Crystal	Symmetry	Functional	Highest zone-centre vibration of the computed cell [cm⁻¹]
AlGaPAs	R3m	PBE+D3(BJ)	452.7